Calculated properties

## Ta4Mo3 (space group I4/mmm), neutral Ta vacancy (8-fold site), 35-atom cell
r²SCAN results
density of states within about 0.4 eV of the Fermi level: 0.895 states/eV per atom